{"formula": "one Ca atom on a free-standing 1H-MoTe2 sheet with an isolated Mo vacancy", "xc": "HSE06+rVV10 on r2SCAN+rVV10 geometries", "remark": "not checked against measurements; leaving the opening costs more", "barrier to pass through the sheet from its deepest site [eV]": 2.53}
{"formula": "one V atom on free-standing monolayer 1H-MoSe2 with a vacancy of one Mo and all its six Se neighbours", "xc": "r2SCAN+rVV10", "remark": "not checked against measurements; the top is a crossing of two electronic states; the empty opening is metastable; leaving the opening costs more", "barrier to pass through the sheet from its deepest site [eV]": 0.99}
{"formula": "one Re atom on free-standing monolayer 1T-TiS2 with one S vacancy in the upper face", "xc": "RPBE on r2SCAN+rVV10 geometries", "remark": "not checked against measurements", "barrier to pass through the sheet from its deepest site [eV]": 1.64}